Computed values

| Compound | Symmetry | Case | Functional | Remark | Result |
|---|---|---|---|---|---|
| CH2 adsorbed on Si-terminated Mo5Si3(110) | - | - | rev-vdW-DF2 | - | nearest surface Si distance from adsorbate C 1.92 Å; C-H bond length of the adsorbed species 1.10 Å |
| c-diindium trioxide | - | Fe(In), charge +2, spin 3/2, on the In site with 6 O at a mean 2.18 Å, about S6 symmetry, nucleus: In with 6 O at 2.10 to 2.33 Å, 3.33 Å from the atom with the most spin, mean of 6 alike | r2SCAN on HSE06 geometries | the isotropic part lacks core polarization | ¹¹⁵In isotropic hyperfine constant 12.2 MHz; axial hyperfine parameter b for indium-115 (with A∥ = a + 2b) 1.87 MHz |
| amorphous In-Ga-Zn oxide (In:Ga:Zn = 10:1:1) | - | Ga atom (neighbours O at 1.81, 1.85, 1.85 and 1.92 Å; nearest metal Zn at 2.75 Å; 3.08 Å from the defect) at interstitial H (charge 0; as H on metal; nearest metals Zn at 1.8 Å, In at 2.4 Å, Ga at 2.7 Å, In at 3.0 Å and Ga at 3.1 Å) | LAK on r2SCAN geometries | a learned potential made the glass; the isotropic part lacks core polarization; this form is never the stable one in HSE06 | a_iso for ⁶⁹Ga -46.0 MHz; principal value of A(⁶⁹Ga) with the smallest magnitude -44.0 MHz; ⁶⁹Ga hyperfine principal value (intermediate in magnitude) -46.5 MHz; ⁶⁹Ga hyperfine tensor eigenvalue of greatest magnitude -47.4 MHz |
| C2H2 adsorbed on Si(100)-(2×1), with one H on each dimer atom | - | coverage 0.85 per nm², reacted: 2 of its C on 1 Si, inserted into a surface bond, and in the surface 1 Si-Si bond opened | HSE06-D3//r2SCAN+rVV10 | not checked against measurements; other products may be lower | reactive adsorption energy from the gas (negative if exothermic) -2.23 eV |
| interstitial H in amorphous In-Ga-Zn oxide (In:Ga:Zn = 4:1:1) | - | 174-atom sample no. 1 | HISS + transition-state theory with r2SCAN prefactors | a learned potential made the glass; the activation energy is too high, to judge by measurements | E_a(D) of the defect (q = +1, 100–400 °C) 1.79 eV; log10 of the diffusion pre-exponential factor D_0 in cm²/s, charge state +1, 100 to 400 °C -0.6 |
| CH2CO on Mo(111) | - | - | rev-vdW-DF2 | - | ZPE change on adsorption 0.05 eV; net atoms-in-molecules (AIM) charge of the adsorbate -1.04 e; Δφ on adsorption at 1.2 nm² per adsorbate 0.12 eV; maximum harmonic vibrational wavenumber of the adsorbate 3054 cm⁻¹ |
| non-crystalline In–Ga–Zn oxide with [In]:[Ga]:[Zn] = 2:1:1 | - | O atom (bonded to 3 In and 1 Ga; 2.67 Å from the defect) at interstitial H (charge -1; as a hydroxyl; nearest metals In at 2.6 Å, Zn at 2.6 Å, In at 2.6 Å, In at 2.6 Å and Zn at 2.7 Å) | r²SCAN | such values missed their lab check; a learned potential made the glass; it may ionize in a larger cell; metals trap two of the electrons, and in HSE06 such forms are almost never as stable as charge +1 | electric quadrupole coupling constant C_Q of the O-17 nucleus 3.16 MHz; asymmetry η_Q of the quadrupole coupling tensor 0.34 |
| regular Al-O bond near the interface of Al2O3 on GaN(0001) | - | 1.6 Å into the amorphous Al2O3 from interface 1, the Ga face, (0001), of GaN against Al2O3, total charge 0, reaction: among the atoms of Al-O + HF, a step that breaks O-Al, Al-O and O-Al and forms Ga-O, O-Al, O-Al, O-Al, Al-O and Al-F | HSE06 + transition-state theory with a kT/h prefactor | one path at one site in one model; a more direct path may be much lower; not checked against measurements | log10 of the forward rate per second (at 125 °C) 0.5; log10 of the forward rate per second (at 400 °C) 5.8; log10 of the reverse rate per second (at 125 °C) -2.8; log10 of the reverse rate per second (at 400 °C) 3.9 |
| thermal ALD of Ru on Ru(0001) from [RuCl2(CO)3]2, then O2, then H2 | - | doses: 10 Pa for 2 s then 100 Pa for 10 s then 100 Pa for 10 s, with 5 s purges | a mean-field microkinetic model on rev-vdW-DF2 (worse than guessing on published processes) | this model missed its lab check; the model has no sink for the precursor's carbon, so any that stays limits growth; by-products leave only because the model's crowding weakens their binding; self-limited growth | net Ru GPC at 200 °C 3.1 atoms/nm²; net Ru GPC at 300 °C 3.5 atoms/nm² |
| alpha-gallium mononitride | - | Al(Ga)-N(i) pair, charge +2, spin 1/2, about C1 symmetry, nucleus: N with 4 Ga at 1.88 to 1.95 Å, 3.84 Å from the atom with the most spin | r2SCAN on HSE06 geometries | - | ¹⁴N nuclear quadrupole coupling constant 0.64 MHz; net spin within the atom's Voronoi cell 0.033 electrons |
| wolfram | Im-3m | Sn(W) | r2SCAN + defect scattering theory | spin-orbit coupling would change it | residual resistivity per atomic percent in the dilute limit 9.45 μΩ cm per at.% |
| aqueous cleavage of the Si-O bond of Si(OSi(OH)3)(OH)2-OSi(OH)3 (a cluster model of SiO2) by F⁻ | - | 3 extra explicit H2O, [etchant] = 1 M, associative pathway | LC-ωPBE-D3(BJ)/SMD//B3LYP-D4 | this method missed its lab check | activation free energy at 25 °C (largest rise from the reactants or any earlier minimum) 62.9 kJ mol⁻¹; log10 k (Eyring, per bond, k in s⁻¹, 25 °C, 1 M etchant) 1.8 |